Simulation summary

[HSE06 hybrid DFT] rhombohedral ZnInGaO4 [R3m], vacant Ga lattice site, ordered model, charge -3 (remark: its small supercell probably lowers the symmetry; a lower structure may have been missed; this charge state may not be the stable one): oxygen–vacancy separation for the 3 closest oxygen atoms = 2.09 Å, distance from the vacancy site to the 4th closest O atom = 2.10 Å, distance from the vacancy site to the 5th closest O atom = 2.69 Å
[r2SCAN+rVV10] EtSH adsorbed on α-cristobalite SiO2(101) with 4.9 F per nm², coverage 0.61 per nm², intact (remark: not checked against measurements): binding energy to the surface (negative if bound) = -0.38 eV
[r2SCAN (VASP)] cubic Al [Fm-3m], F interstitial at the (111) ISF (remark: not checked against measurements): segregation energy at the lowest-energy site in the fault (negative = bound) = -0.013 eV
[r2SCAN on r2SCAN+rVV10 geometries] bare m-HfO2(001) surface, Cl atom (bonded to Mo, and to Hf of the surface) of intact adsorbed MoO2Cl2, coverage 0.95 per nm² (remark: the surface is metastable, as it has a lower form; partly dissociated, with a bond stretched by over 18%; at best metastable, as a reacted form is lower; a bond of the surface opens): Q_Bader of Cl (ground state) = -0.61 e, atoms-in-molecules (AIM) charge on Cl with the core vacancy present and its charge counted = 0.06 e, adsorbate Bader electron gain in the core-hole state (overstates charge transfer) = 0.23
[r2SCAN + a Boltzmann size-effect model] tetragonal ZrNi2Si2 [I4/mmm], (100) top surface, current along [010], single crystal with fully diffuse surfaces (remark: not checked against measurements; its bulk resistivity comes from a calculation that missed its lab check): 295 K resistivity of a square nanowire, 5 nm × 5 nm cross-section = 44.5 μΩ·cm, 295 K resistivity of a square nanowire, 10 nm × 10 nm cross-section = 29.7 μΩ·cm, 295 K resistivity of a square nanowire, 20 nm × 20 nm cross-section = 22.3 μΩ·cm
[TASK on r2SCAN geometries] InAs [F-43m], antiphase boundary on (110), after sliding sideways from the ideal structure, repeated every 30 Å (remark: not checked against measurements): computed decrease in band gap = 0.389 eV, VBM shift relative to the perfect crystal = 0.368 eV, ΔEc relative to the perfect crystal (positive = higher in energy) = -0.021 eV
[unimolecular rate theory on ωB97M(2)//PBE0-D3(BJ)] gaseous N2, 10 Pa in 100 Pa of N2 (remark: the same calculation in ωB97M-V missed its lab check on main-group rates): log₁₀ k_uni,tot (s⁻¹), upper bound for one-step decomposition at T = 100 °C = -123.5, log₁₀ k_uni,tot (s⁻¹), upper bound for one-step decomposition at T = 200 °C = -96.0, log₁₀ k_uni,tot (s⁻¹), upper bound for one-step decomposition at T = 300 °C = -78.2, log₁₀ k_uni,tot (s⁻¹), upper bound for one-step decomposition at T = 400 °C = -65.6
[r2SCAN+rVV10//rev-vdW-DF2] reaction Ru(cymene)(chd)(g) + 16 HCOOH(g) → Ru(s) + 32 CO(g) + 27 H2(g), chd: 1,3-cyclohexadiene, cymene: p-cymene (remark: this method missed its lab check, putting depositions too far uphill): E_elec(products) − E_elec(reactants) = 44.34 eV, ΔG_rxn (200 °C, each gas at 1 bar) = 9.35 eV, ΔG_rxn (300 °C, each gas at 1 bar) = 3.53 eV, ΔG_rxn (400 °C, each gas at 1 bar) = -2.33 eV
[r2SCAN+rVV10//rev-vdW-DF2] CH3C(C)CH adsorbate on Al-terminated γ-TiAl (110) (remark: the same calculation in rev-vdW-DF2 missed its lab check; the slab's lower magnetic state isn't used): E_f (vs. CH4(g), H2(g)) = 4.18 eV
[r2SCAN meta-GGA] amorphous In-Ga-Zn oxide (In:Ga:Zn = 2:1:2), In atom (neighbours O at 2.06, 2.06, 2.20, 2.23 and 2.28 Å; nearest metal Zn at 2.98 Å; 7.25 Å from the defect) at an O vacancy holding one H (charge 0; as H on metal; the missing O was bonded to 2 In and 2 Zn; nearest metals Zn at 1.9 Å, In at 2.1 Å, In at 2.3 Å, Zn at 2.4 Å and Ga at 2.7 Å) (remark: not checked against measurements; a learned potential made the glass; it may ionize in a larger cell; this method's Ga and In couplings were 30 to 70% too small in two measured radicals; the isotropic part lacks core polarization; this form is never the stable one in HSE06): isotropic hyperfine constant A_iso of ¹¹⁵In = 94.5 MHz, ¹¹⁵In A-tensor principal value (smallest by absolute value) = 92.8 MHz, ¹¹⁵In HFCC (intermediate-magnitude principal component) = 93.0 MHz, ¹¹⁵In hyperfine interaction along the principal axis of strongest coupling = 97.7 MHz
[r2SCAN ΔSCF] sinoite (Si2N2O), P(Si)–B(Si), charge 0, atom: P with 1 O at 1.48 Å and 3 N at 1.68 Å, part of the defect (remark: such values missed their lab check, which had only other elements): P 2p binding energy minus that of phosphorus substituting for silicon in charge state +1 = -1.90 eV, initial-state P 2p binding-energy shift with respect to the P_Si defect with charge +1 = -1.97 eV, final-state contribution to the P 2p core-level shift relative to P on the Si site in charge state +1 = 0.07 eV
[LDA on r2SCAN+rVV10 geometries] Mg in place of Al paired with O in place of N at the 180° domain wall on (10-10) in wurtzite AlN, the zigzag inversion boundary IDB*, charge 0, defect at (0.333, 0.667, 0) and (-0.333, 0.333, 0) of the non-polar parent's cell, one defect per 93 Å² of wall (remark: not checked against measurements): binding energy between defect and domain wall, Eb > 0 for attraction = 0.210 eV, abs(E_domain 1 − E_domain 2) of the defect = 0.000 eV